LaYBiTe (R3m) | SCAN+rVV10 | DOS within ~0.2 eV of EF 0.425 states/eV per atom | avg. Fermi velocity vF 6.333 10⁵ m/s
D022 NbPd3, Ru-for-Pd substitution (Ru(Pd)) (site 2 of 2), 1-in-27 replacement | r²SCAN | DOS within ~0.4 eV of EF 0.496 states/eV per atom
Ga4AlP5 (R3m) | PET-OMat-S (machine-learned potential) | elastic stiffness coefficient c44 44.06 GPa | Voigt-Reuss-Hill Poisson ratio ν_VRH 0.234 | empirically predicted hardness HV 7.451 GPa | aggregate compressional wave velocity VP 6.227 km/s | transverse wave speed cT in a polycrystalline solid 3.668 km/s | elastic-constant Debye temperature TD 439.6 K
PdSn4 (P4/nbm), (100) face, thickness t = 12.9 Å | HSE06 | DOS within ~0.2 eV of EF 0.441 states/eV per atom
CuSbTe (Pnma), Mn-for-Cu substitution (Mn(Cu)), 1-in-8 replacement | PBEsol+DMFT | largest persistent d-electron local moment in the paramagnet 4.751 Bohr magnetons | largest instantaneous d-shell moment m_inst 4.780 Bohr magnetons
Rb2K2OBr2 (I4/mmm), (001) face, thickness t = 8.6 Å | HISS | calculated bandgap energy 2.85 eV
Sc2ZrO (P63/mmc), (11-20) face, thickness t = 4.7 Å | r²SCAN | work function 3.15 eV
Ta2VO6 (P42/mnm), Bi substituting for Ta, 1 in 8 | BEEF-vdW (remark: not the ground state; doubtful: it includes the strain energy of another functional's geometry) | energy of substitution 4.38 eV
Ag5Al (P4/mmm), neutral Ag vacancy (V(Ag)) (site 2 of 3), 24-atom simulation cell | r²SCAN | DOS within ~0.4 eV of EF 0.290 states/eV per atom
Pd3Ge4 (R-3m), Cd-for-Pd substitution (Cd(Pd)) (next to 7 Ge and 1 Pd), 1-in-12 replacement | PBEsol | DOS within ~0.4 eV of EF 0.390 states/eV per atom
Zr3FeN (Cmcm), (110) face, thickness t = 12.5 Å | HSE06 | work function 2.95 eV
Al4N2PAs (P3m1), neutral Li interstitial (Li(i)), 32-atom simulation cell | EV93 | DOS within ~0.4 eV of EF 0.125 states/eV per atom
PdZrAs2 (P4/nmm), (100) face, thickness t = 3.9 Å | PET-OMat-S (machine-learned potential) | surface energy γ 0.93 J m⁻²
Sc3RhNi2Si2Ge (Pm) | r²SCAN | heat of formation -0.94 eV atom⁻¹
HgZnSe2 (I-42d), In-for-Zn substitution (In(Zn)), 1-in-8 replacement | LDA | calculated energy of the lowest unoccupied state relative to the highest occupied state 0.000 eV
Ti2Al5 (I4/mmm), neutral Al interstitial, 35-atom cell | OFR2 | DOS within ~0.4 eV of EF 0.637 states/eV per atom
Ca3Pt4Ga4 (I-42m), neutral Ca vacancy (V(Ca)) (site 2 of 2), 33-atom simulation cell | PBEsol | DOS within ~0.4 eV of EF 0.399 states/eV per atom
KTaO3 (R-3), (10-11) face, thickness t = 13.6 Å | r2SCAN+SOC | electron affinity 1.30 eV
Ni5Cu4 (I4/mmm), (001) face, thickness t = 5.2 Å | r²SCAN | DOS within ~0.2 eV of EF 0.900 states/eV per atom | electron spin polarization in an energy window around EF -69.32 % | max. atomic spin moment ms 0.781 Bohr magnetons
ZrNb2Mo2, (001)-cut slab, slab thickness of about 9 Å, indexed in the ordered cell, Mo atoms nearest the surface replaced with Ta | HSE06 | work function 4.80 eV
Ti2NbSb, (110)-cut slab, slab thickness of about 10 Å, indexed in the ordered cell, Sb atoms nearest the surface replaced with P | PBEsol | work function 4.09 eV
Mg2Cd3Te5 (Imm2), (100) face, thickness t = 6.9 Å | HISS (remark: doubtful: it includes the strain energy of another functional's geometry) | surface energy γ 0.34 J m⁻²
ZrNb2MoN4 (P3m1), neutral N vacancy (V(N)) (next to 3 Mo and 3 Nb), 32-atom simulation cell | r2SCAN+SOC | DOS within ~0.4 eV of EF 0.414 states/eV per atom
anti-Ruddlesden–Popper Ca4As2O (I4/mmm) | SevenNet-l3i5+D3(BJ) (machine-learned potential) | mean atomic volume 22.1 Å^3/atom
MgPdGa (I4mm), neutral Pd-on-Ga antisite defect (Pd(Ga)), 27-atom simulation cell | PBEsol | DOS within ~0.4 eV of EF 0.334 states/eV per atom
SrAg8Ga4 (C2/m), neutral Ag vacancy (10-fold site), 26-atom cell, from the pure elements | r²SCAN | formation energy 0.55 eV
Nb2Au, (100)-cut slab, around 8 angstroms thick, outermost niobium swapped out for zirconium | HSE06 (remark: doubtful: the average over energy may be far from the value at the Fermi level itself, and can even change the other way) | DOS within ~0.2 eV of EF 0.749 states/eV per atom
W3Mo2Ni (Amm2), (010) face, thickness t = 9.7 Å | HISS | DOS within ~0.2 eV of EF 0.533 states/eV per atom
YbPdZn (Pnma), (001) face, thickness t = 11.7 Å | r²SCAN | mean nearest-neighbour (NN) spacing 2.678 Å | slab thickness between the outermost nuclei 10.61 Å | smallest interatomic separation 2.532 Å
CsPbCl2Br (P4/mbm), (101) face, thickness t = 9.4 Å | r²SCAN | surface energy γ 0.19 J m⁻²
YAl6 (P4/nbm), neutral Y interstitial (Y(i)), 28-atom simulation cell | vdW-DF-C09 | DOS within ~0.4 eV of EF 0.391 states/eV per atom
Hf2CBi (P63/mmc), (11-20) face, thickness t = 8.5 Å | r2SCAN+SOC | work function 4.07 eV